First-principles data

pristine C54-TiSi2(001), bis(acetylacetonato)dioxomolybdenum adsorbed, A = 1.57 nm² per cell
functional: r2SCAN+rVV10
remark: includes a rearrangement of the surface; the slab has a lower form
adsorption-induced change in cell dipole moment, positive with the positive end outward: 0.28 e Å
work function change ΔΦ on adsorption: -0.33 eV
zero-point correction to the adsorption energy, ΔE_ZPE: 0.00 eV
harmonic entropy change of adsorption, ΔS_ads(250 °C, 1 bar): -277 J/(mol K)

amorphous Ta2O5 with 4.7 OH per nm², H2O adsorbed on a full inhibitor layer of trimethoxy(propyl)silane (bound by Si(nPr)(OMe)3 + H* → SiC5H13O2* + CH4O; 1.6 per nm²), 1.27 nm² cell
functional: r2SCAN+rVV10
remark: one patch of a glass that a learned potential made; the slab has a lower form
adsorption-induced change in cell dipole moment, positive with the positive end outward: 0.09 e Å
zero-point correction to the adsorption energy, ΔE_ZPE: 0.09 eV
harmonic entropy change of adsorption, ΔS_ads(250 °C, 1 bar): -133 J/(mol K)

SiOCH, modeled as methylated amorphous SiO2 with 2.8 Si-CH3 and 1.4 OH per nm², H2 adsorbed on a full inhibitor layer of acetic acid (bound by AcOH + OH* → C2H3O2* + H2O; 0.7 per nm²), A = 1.45 nm² per cell
functional: r2SCAN+rVV10
remark: one patch of a glass that a learned potential made; the slab may have a lower form
adsorption-induced change in cell dipole moment, positive with the positive end outward: -0.01 e Å
zero-point correction to the adsorption energy, ΔE_ZPE: 0.04 eV
harmonic entropy change of adsorption, ΔS_ads(250 °C, 1 bar): -66 J/(mol K)

clean (110) surface of molybdenum, H2 adsorbed on a full inhibitor layer of 3-hexyne (bound by hexyne → C6H9* + ½ H2; 3.3 per nm²), A = 1.54 nm² per cell
functional: r2SCAN+rVV10
remark: the reference surface relaxed to a lower form
adsorption-induced change in cell dipole moment, positive with the positive end outward: 0.01 e Å
work function change ΔΦ on adsorption: -0.01 eV
zero-point correction to the adsorption energy, ΔE_ZPE: 0.11 eV
harmonic entropy change of adsorption, ΔS_ads(250 °C, 1 bar): -114 J/(mol K)